We ran DFT (r2SCAN) on an In atom (bonded to 5 O; 3.78 Å from the defect) at an O vacancy holding one H (charge +1; as H on metal; the missing O was bonded to 1 In, 1 Ga and 1 Zn; nearest metals Ga at 1.8 Å, Zn at 2.1 Å, In at 2.4 Å, Zn at 3.0 Å and Ga at 3.5 Å) in amorphous InGaZnO4 (remark: not checked against measurements; a learned potential made the glass; includes a lasting rearrangement of the glass; without the cell's charged background, about 0.2 eV higher per unit of positive charge; with the core hole its sign may differ) and found that its initial-state In 1s binding-energy shift (relative to its element's mean in the defect-free film) is 0.06 eV and its initial-state In 1s binding-energy shift (relative to the same atom without the defect) is 0.09 eV.